Simulation summary

Within HSE06, CaAl4 [I4/mmm] is found to have a formation energy of -0.2 eV/atom.

Within r2SCAN, MgCd2ZnO4 [P3m1] (remark: without LO-TO splitting) is found to have a highest zone-center phonon frequency of 595 cm-1.

SrRuGa [P4/nmm] was studied in PBEsol (remark: without LO-TO splitting), where its highest zone-center phonon frequency equals 248 cm-1.

Cs2AcLaSe4 [P2/m] was studied in r2SCAN+SOC, where its volume equals 38 Å³/atom.

Na2MgZnB2N4 [C222] was studied in HSE06, where its computed band gap equals 2.9 eV.

Within HSE06, ZrAgGe2 [P4/nmm] is found to have a shear modulus (Hill average) of 66.83 GPa, a Young's modulus (Hill average) of 168.2 GPa, an elastic constant C11 of 195.7 GPa, an elastic constant C12 of 100.8 GPa, an elastic constant C13 of 74.79 GPa and an elastic constant C33 of 162.7 GPa.

Within WC, K2GeCl6 [I4/m] is found to have a mean electron effective mass of 0.54 m_e.

VWMoRu [F-43m] was studied in PBEsol, where its density of states within about 0.2 eV of the Fermi level equals 0.958 states/eV per atom, its mean Fermi velocity equals 3.360 10⁵ m/s, its shear modulus (Hill average) equals 120.7 GPa, its Young's modulus (Hill average) equals 317.7 GPa, its elastic constant C11 equals 455.5 GPa and its elastic constant C12 equals 203.1 GPa.

rhombohedral Sb2Te3 [R-3m] (+0.8% uniaxial strain parallel to [1-100]) was studied in HSE06+D3(BJ), where its energy relative to the unstrained cell equals 0.475 meV/atom and its uniaxial stress, positive in tension equals 0.633 GPa.

Within GW (G₀W₀@r2SCAN), LaYO3 [P-3m1] is found to have a computed band gap of 5.5 eV.

SrYAgSe3 [C2/m] was studied in PET-MAD-S 1.6 (machine-learned potential), where its bulk modulus equals 51 GPa.

PtRuAl2 [Fm-3m] was studied in r2SCAN, where its elastic constant C44 equals 126.3 GPa, its Poisson's ratio (Hill average) equals 0.298, its longitudinal speed of sound in a polycrystal equals 5.807 km/s, its transverse speed of sound in a polycrystal equals 3.113 km/s and its elastic Debye temperature equals 434.2 K.

CaSiN2 [I-42d] was studied in HSE06+BSE, where its binding energy of the lowest direct exciton equals 0.629 eV, its energy of the lowest bright exciton equals 4.947 eV and its refractive index at 589 nm with excitons equals 2.247.

Within r2SCAN+SOC, MgBeHg2Te4 [I-42m] is found to have a hole mass (harmonic mean over directions) of 0.156 m_e.

Within rVV10, Sr2CdI6 [C2/m] (remark: without LO-TO splitting) is found to have a highest zone-center phonon frequency of 147 cm-1.

Within PBEsol, MgZnCdSe3 [P21] is found to have a longitudinal speed of sound in a polycrystal of 4.040 km/s, a transverse speed of sound in a polycrystal of 1.939 km/s and an elastic Debye temperature of 220.7 K.

Sr2Sc2O5 [C2/m] was studied in PET-OMat-S (machine-learned potential), where its lowest optical phonon at the zone centre (negative if imaginary) equals 104.3 cm⁻¹, its mean lattice thermal conductivity at 300 K equals 3.688 W/(m K) and its mean lattice thermal conductivity at 300 K with a single isotope of each element equals 3.690 W/(m K).

Within PBEsol, Hf3TiC2N2 [P-6m2] is found to have a formation energy of -1.2 eV/atom.

CdBeSeTe [P3m1] was studied in PET-OMat-S (machine-learned potential) (remark: without LO-TO splitting), where its highest zone-center phonon frequency equals 517 cm-1.

HfTiB4 [Pmmm] was studied in HSE06, where its density of states within about 0.2 eV of the Fermi level equals 0.094 states/eV per atom, its shear modulus (Hill average) equals 264.9 GPa, its Young's modulus (Hill average) equals 595.6 GPa, its Poisson's ratio (Hill average) equals 0.124, its longitudinal speed of sound in a polycrystal equals 8.715 km/s and its transverse speed of sound in a polycrystal equals 5.708 km/s.

Within r2SCAN, TaPd2 [Cmcm] (-0.8% (001) biaxial strain) (remark: without LO-TO splitting) is found to have a highest zone-center phonon frequency of 227 cm-1.

Hf3TiRh2 [P4mm] was studied in PBEsol, where its volume equals 17 Å³/atom.

Within PET-OMat-S (machine-learned potential), CuAg3 [P-6m2] is found to have a shear modulus (Hill average) of 25.49 GPa, a Young's modulus (Hill average) of 70.24 GPa, an elastic constant C11 of 128.9 GPa, an elastic constant C12 of 89.07 GPa, an elastic constant C13 of 67.98 GPa and an elastic constant C33 of 152.1 GPa.

Li2SrSe2 [P-3m1] was studied in TASK, where its mean electron effective mass equals 0.63 m_e.

LiMoOsAl [F-43m] (-2.4% biaxial strain in the (001) plane) was studied in r2SCAN, where its lowest optical phonon at the zone centre (negative if imaginary) equals 186.7 cm⁻¹.

As measured, ZnSiP2 (chalcopyrite, I-42d) has a band gap of 2.07 eV (298 K, pseudodirect, possibly indirect). Within HISS, ZnSiP2 [Pna21] is found to have a computed band gap of 2.5 eV.

SrSnF6 [P312] (+5.4% shear strain between [11-20] and [1-100]) was studied in HSE06+BSE, where its binding energy of the lowest direct exciton equals 2.882 eV, its energy of the lowest bright exciton equals 5.546 eV and its refractive index at 589 nm with excitons equals 1.483.

ZrTiAu8 [P4/m] was studied in HISS+SOC, where its volume equals 17 Å³/atom.

In experiments on MgSiO3 (enstatite, Pbca), the static permittivity is 8 (typical rounded value, at MHz to GHz). post-perovskite MgSiO3 was studied in r2SCAN, where its static dielectric constant equals 14.

Within GW (G₀W₀@PBEsol), Mg2ZnCd3Se4Te2 [P1] is found to have a computed band gap of 2.0 eV.

Within HISS, ScRuGa5 [P4/mmm] is found to have a lowest optical phonon at the zone centre (negative if imaginary) of 93.51 cm⁻¹.

AgCuZn4 [C2/m] was studied in r2SCAN, where its phonon-limited resistivity at 300 K equals 5 μΩ cm.